{"formula": "amorphous In-Ga oxide (In:Ga = 1:5)", "case": "Ga atom (bonded to 6 O; to 5 O without the defect; 2.67 Å from the defect) at interstitial H (charge -1; as a hydroxyl; nearest metals Ga at 2.3 Å, Ga at 2.7 Å, Ga at 2.7 Å, Ga at 2.7 Å and In at 2.8 Å)", "xc": "DFT-r2SCAN", "remark": "such values missed their lab check; a learned potential made the glass; metals trap two of the electrons, and in HSE06 such forms are almost never as stable as charge +1; includes a lasting rearrangement of the glass", "C_Q (e²qQ/h) of ⁷¹Ga [MHz]": 24.6, "EFG asymmetry parameter η": 0.35}
{"formula": "anatase titania", "case": "missing Ti atom, net spin 2 μB at charge 0 and 1 μB at charge -1, in a metastable form at charge -1", "xc": "HISS", "remark": "one charge is never the lowest (negative U); such values missed their lab check", "energy released on relaxing charge state 0 from the equilibrium geometry of charge state -1 to its own [eV]": 1.82, "Huang–Rhys factor on the q = 0 potential energy surface, starting from the q = -1 structure": 58, "effective vibrational energy ħΩ of the charge 0 state along the 0/-1 configuration coordinate [meV]": 28, "energy released on relaxing charge state -1 from the equilibrium geometry of charge state 0 to its own [eV]": 2.07, "Huang–Rhys factor on the q = -1 potential energy surface, starting from the q = 0 structure": 41, "effective vibrational energy ħΩ of the charge -1 state along the 0/-1 configuration coordinate [meV]": 47}